{"formula": "delta-Pd2Al3", "case": "DFT-r2SCAN optimised crystal structure", "xc": "LAK + Boltzmann transport with a constant mean free path", "remark": "not checked against measurements", "transverse orbital magnetoresistance Δρ/ρ (averaged over three axes, with field times mean free path at 100 T nm) [%]": 0.87, "transverse orbital magnetoresistance Δρ/ρ (averaged over three axes, with field times mean free path at 1000 T nm) [%]": 25, "longitudinal orbital magnetoresistance Δρ/ρ (averaged over three axes, with field times mean free path at 100 T nm) [%]": 0.36, "longitudinal orbital magnetoresistance Δρ/ρ (averaged over three axes, with field times mean free path at 1000 T nm) [%]": 7.0}
{"formula": "orthorhombic LuPt2Si", "sg": "Pnma", "case": "DFT structure at the r2SCAN level, a axis longest and c shortest", "xc": "DFT (PBEsol)", "ballistic conductance per area (across the (111) plane) [×10¹⁵ S/m²]": 0.341}
{"formula": "orthorhombic TiSi2", "sg": "Fddd", "case": "interstitial S atom, lowest-energy site, S kicks out Si and occupies its site, S coordinated by 5 Ti and 4 Si, host Si displaced off-lattice, S referenced to H2S with H2 as by-product", "xc": "DFT (r2SCAN)", "remark": "not checked against measurements", "solution energy (without zero-point energy) [eV]": 2.45, "solution energy (with zero-point energy) [eV]": 2.36}
{"formula": "single C adsorbate per surface cell on the (110) surface of CsCl-type RuSi", "case": "surface unit cell of area 96 Å²", "xc": "DFT (r2SCAN)", "remark": "not checked against measurements; a wider cell would probably scatter more", "fraction of reflected electrons that keep their in-plane wavevector": 0.90, "fraction of electrons reflected into another band": 0.12}
{"formula": "orthorhombic ZrO2", "sg": "Pca2_1", "case": "Y-on-Zr substitution", "xc": "hybrid DFT (HSE06)", "remark": "not checked against measurements", "highest stable charge [e]": 1, "lowest stable charge [e]": -1}
{"formula": "MoCl adsorbed on Mo(110) precovered with 23.2 B per nm²", "case": "1.12 nm² cell", "xc": "rev-vdW-DF2", "net Bader charge on the adsorbate [e]": 0.67, "work function change on adsorption [eV]": -0.16, "highest harmonic wavenumber of the adsorbate [cm-1]": 430}
{"formula": "aqueous C4H4O4", "case": "singlet, protonated at carboxyl O ×2; ligand, in any protonation state: maleate", "xc": "ωB97M-V/SMD//B3LYP-D4 with no outer waters", "HOMO energy [eV]": -10.533, "LUMO energy (may be a diffuse state) [eV]": 0.325, "continuum solvation energy [kJ/mol]": -55.9, "dipole moment [D]": 3.87}
{"formula": "CH3 on the Si-terminated (110) surface of Mo5Si3", "xc": "optB88-vdW//rev-vdW-DF2", "remark": "the same calculation in rev-vdW-DF2 missed its lab check on binding energies", "harmonic free energy of adsorption at 10 Pa (200 °C) [eV]": -1.03, "harmonic free energy of adsorption at 10 Pa (300 °C) [eV]": -0.78, "harmonic free energy of adsorption at 10 Pa (400 °C) [eV]": -0.53}